[PET-OMAD-S (machine-learned potential)] IrPtGe4 in I41/amd, tetragonal: E_f = -0.32 eV/atom
[r2SCAN meta-GGA] W2Mo8Cr in C2/m, monoclinic: shortest interatomic contact = 2.672 angstrom
[DFT-LDA] Cd9Al2Zn13O24 in P3, trigonal, well-separated dopants (remark: doubtful): total spin moment m_s of the cell = 0.000 Bohr magnetons
[r2SCAN meta-GGA] Ba2BiTaO6 in R-3, rhombohedral, Pd on the Ta site, site fraction 1/4: calculated energy gap between occupied and unoccupied states = 0.000 eV